Calculated properties

Calculations on AsS₂ (space group No. 194) with DFT (LDA) yield a density of states within about 0.2 eV of the Fermi energy of 0.570 states/eV per atom.
With vdW-DF3-opt2, we obtain for MgPtNiIn (space group F-43m) (-1% uniaxial strain along [111]) a density of states within about 0.2 eV of the Fermi energy of 0.504 states/eV per atom, a mean magnitude of the group velocity on the Fermi surface of 6.807 10⁵ m/s, an elastic strain energy of 0.984 meV per atom and an axial stress under uniaxial loading (tensile positive) of -1.903 GPa.